At the TASK level, V_O near the a-HfO2/a-SiO2 interface (1.2 Å into the amorphous HfO2 from interface 1) (remark: one site in one model; shallow levels aren't counted; a nearby site is lower; a lower state of another sort isn't counted; a lower structure may be missing) shows a lowest-formation-energy charge state with the Fermi level at the valence band edge of amorphous HfO2 of 2 e and a stable charge state at the CBM of amorphous HfO2 of 0.00 e.